* low-density a-InGaZnO₄ model with ρ = 4.75 g·cm⁻³, O atom (bonded to 3 In and 1 Zn; 3.39 Å from the defect) at interstitial H (charge +1; as a hydroxyl; nearest metals In at 2.8 Å, In at 2.8 Å, Ga at 2.8 Å, In at 2.9 Å and Ga at 2.9 Å): HSE06 on r2SCAN geometries (remark: such values missed their lab check; a learned potential made the glass; the sign means little, as η is near 1) ¹⁷O quadrupole coupling constant (C_Q) -1.70 MHz